Simulation summary

1. Mn2Pd3Au6 in C2/m: r2SCAN average volume per atom 16.3 A^3/atom